Calculated properties

CaAl2Si2-type BaCd2As2 (P-3m1) by DD-RSH-CAM with spin-orbit coupling -> computed excess of the least direct gap over the band gap by DD-RSH-CAM 0.00 eV